Calculated properties

## ordered Ga1.25Al0.75NP (#160), Ga_Al[0] center (next to 3 N and 1 P), periodic cell with 48 atoms
HSE06 results
calculated energy gap between occupied and unoccupied states: 0.000 eV

## In7P2Sb5 (Cm), Zn substituting for In (site 4 of 7), 1 in 21
HSE06 results
calculated energy gap between occupied and unoccupied states: 0.000 eV

## SnSSe (#186), In_Sn center, sublattice concentration 1/8
rVV10 results
remark: doubtful: it relaxed to a cell whose proportions differ from the given one's by over 8%
calculated energy gap between occupied and unoccupied states: 0.000 eV

## LiSbS (#11), Se_S center, sublattice concentration 1/8
HISS results
calculated energy gap between occupied and unoccupied states: 0.051 eV

## MgCd2S2Te (#156)
LDA results
calculated energy gap between occupied and unoccupied states: 0.044 eV

## Ga5Al3As8 (R3m), neutral Al-on-As antisite (site 6 of 8), 48-atom cell
PBEsol results
calculated energy gap between occupied and unoccupied states: 0.000 eV

## Hg4Zn2Se3Te3 (#6), As_Te center (next to 4 Hg), sublattice concentration 1/6
r²SCAN results
remark: doubtful: the moment doesn't fit the electron count, so bands are partly filled on this k-mesh
calculated energy gap between occupied and unoccupied states: 0.000 eV

## rock-salt SnSe (Fm-3m), I substituting for Se, 1 in 16
r²SCAN results
calculated energy gap between occupied and unoccupied states: 0.000 eV

## ordered Sn0.5Ge0.5Se0.5Te0.5 (#9)
PBEsol results
calculated energy gap between occupied and unoccupied states: 0.139 eV

## VP2O7 (#4), Nb_V center, sublattice concentration 1/4
HSE06 results
calculated energy gap between occupied and unoccupied states: 1.682 eV
total spin magnetic moment of the cell: 4 μB
largest on-site spin moment: 1.662 μB

## ordered Hg0.75Zn0.25S0.25Te0.75 (#160), Li_Zn center, sublattice concentration 1/4
PBEsol results
calculated energy gap between occupied and unoccupied states: 0.000 eV

## cinnabar-type mercury selenide, Si_Se center, 3.7% Si doping
rVV10 results
calculated energy gap between occupied and unoccupied states: 0.042 eV